PBEsol gives Ag4Al [Immm] (at 10 GPa) a minimum optical phonon frequency ω_min at the Γ point (imaginary modes negative) of 73.48 cm⁻¹.
r2SCAN predicts that Mg4RhPd2Au [R-3m] (+2% uniaxial strain along [0001], other dimensions held) has a minimum optical phonon frequency ω_min at the Γ point (imaginary modes negative) of 76.61 cm⁻¹.
SevenNet-l3i5 (machine-learned potential) predicts that Rb3PTe4 [I-43m] has a minimum optical phonon frequency ω_min at the Γ point (imaginary modes negative) of 19.52 cm⁻¹.
r²SCAN+rVV10 predicts that HfTiSe2Te2 [P3m1] (+2% biaxial strain in the (0001) plane, other dimensions held) has a minimum optical phonon frequency ω_min at the Γ point (imaginary modes negative) of 20.20 cm⁻¹.
HSE06 predicts that ScCd3AlO6 [R3m] has a minimum optical phonon frequency ω_min at the Γ point (imaginary modes negative) of 31.82 cm⁻¹.
HISS gives FrRbAg2Te2 [P-3m1] (+3.38% shear strain between [11-20] and [1-100]) a minimum optical phonon frequency ω_min at the Γ point (imaginary modes negative) of 33.10 cm⁻¹.
PBEsol gives K2CdSiTe4 [I-42m] (+2.4% shear strain between [110] and [001]) a minimum optical phonon frequency ω_min at the Γ point (imaginary modes negative) of 39.94 cm⁻¹.
r2SCAN predicts that W5Mo4 [I4/mmm] has a minimum optical phonon frequency ω_min at the Γ point (imaginary modes negative) of 119.9 cm⁻¹.
PBEsol+D3(BJ) gives KTlS [P3m1] a minimum optical phonon frequency ω_min at the Γ point (imaginary modes negative) of 98.84 cm⁻¹.
PBEsol gives Li2GaAlSe2S2 [C2] a minimum optical phonon frequency ω_min at the Γ point (imaginary modes negative) of 88.91 cm⁻¹.
r²SCAN+rVV10 predicts that GeBi2Te4 [R-3m] (-0.5% uniaxial strain along [0001]) has a minimum optical phonon frequency ω_min at the Γ point (imaginary modes negative) of 29.57 cm⁻¹.
r2SCAN gives MgOF [C2/m] a minimum optical phonon frequency ω_min at the Γ point (imaginary modes negative) of 195.3 cm⁻¹.